DFT results

r2SCAN with a full core hole gives an O atom (neighbours Ga at 1.87 Å (which has 4 O), Ga at 1.91 Å (5 O), In at 2.14 Å (4 O); 3.65 Å from the defect) at an O vacancy (charge 0; the missing O was bonded to 2 In and 2 Zn; nearest metals In at 2.1 Å, In at 2.1 Å, Zn at 2.5 Å, Zn at 2.6 Å and Ga at 3.7 Å) in amorphous InGaZnO4 of low density (5.24 g/cm³) (remark: such values missed their lab check; a learned potential made the glass; includes a lasting rearrangement of the glass) an O K-edge XAS onset shift vs. the same atom in the defect-free structure of 0.86 eV and a shift of the intensity-weighted mean energy of the O K-edge absorption vs. the same atom with the defect absent of 0.49 eV.
LAK with a full core hole on r2SCAN geometries gives an O atom (neighbours In at 2.05 Å (which has 5 O), In at 2.09 Å (5 O), In at 2.18 Å (6 O); 2.54 Å from the defect) at an O vacancy (charge 0; the missing O was bonded to 4 In; nearest metals In at 1.9 Å, In at 2.1 Å, In at 2.2 Å, In at 2.4 Å and Zn at 3.5 Å) in amorphous In-Zn mixed oxide with a molar In-to-Zn ratio of 1:1 (remark: such values missed their lab check; a learned potential made the glass; it may ionize in a larger cell) an O K-edge XAS onset shift vs. the same atom in the defect-free structure of -0.39 eV and a shift of the intensity-weighted mean energy of the O K-edge absorption vs. the same atom with the defect absent of -0.24 eV.